Computed values

otherwise H-covered Si(001)-2×1, band of the Si-Si stretch of SiH3 bonded to Si (mixed with the motion of the slab's own bonds; one mode per cell) at the reacting site after the step SiH3CH3(g) → SiH3* + CH3* (at the two atoms of one dimer (bare Si and bare Si)), 2.4 nm² cell by r2SCAN+rVV10 (remark: not checked against measurements; the product may have lower forms) → IR intensity per cell from the dynamic dipole normal to the surface 0.2 km/mol
α-quartz SiO$_{2}$(10$\bar{1}$0) with 7.6 vicinal silanols per nm², band of the O-H stretch of OH bonded to Si (one mode per cell) at the reacting site after the step O-H* + HfCl4 → O-HfCl3* + HCl, 1.3 nm² cell by r2SCAN+rVV10 (remark: not checked against measurements; the product may have lower forms) → IR intensity per cell from the dynamic dipole normal to the surface 43 km/mol
bare Ru(0001) surface, band of the rock of CH3 bonded to three Ru (the lower in wavenumber of 2 such; one mode per cell) at the reacting site after the step AlMe2(OiPr) → AlMe(OiPr)* + Me*, 1.0 nm² cell by r2SCAN+rVV10 (remark: not checked against measurements; the product may have lower forms) → IR intensity per cell from the dynamic dipole normal to the surface 0.2 km/mol
bare m-HfO$_{2}$($\bar{1}$11), band of the Mo-O stretch of O bonded to Mo (one mode per cell) at the reacting site after the step MoF6 → MoF5* + F*, 1.3 nm² cell by rev-vdW-DF2 (remark: not checked against measurements; other bonds also changed, which the equation doesn't show; the product may have lower forms) → IR intensity per cell from the dynamic dipole normal to the surface 6.2 km/mol
β-Si3N4(0001) with 6.0 NH2 and 6.0 NH per nm², band of the scissor of NH2 bonded to Si (3 modes per cell) at the reacting site before the step N-H* + Si(nPr)(OMe)3 → N-Si(nPr)(OMe)2* + MeOH, 1.5 nm² cell by DFT (PBEsol) (remark: not checked against measurements; rough, from few k-points) → per-cell infrared absorption intensity summed over x and y in the surface plane 29 km/mol
OH-terminated amorphous InGaZnO$_{4}$ (6.9 OH nm⁻²), band of the bend of OH bonded to two Zn (the higher in wavenumber of 2 such; one mode per cell) at the reacting site before the step O-H* + O-WF5* → (O)2WF4* + HF (earlier: WF6 binds at O-H and loses F as HF), 1.2 nm² cell by r2SCAN+rVV10 (remark: not checked against measurements; one small patch, and a learned potential made the glass) → IR intensity per cell from the dynamic dipole normal to the surface 0.2 km/mol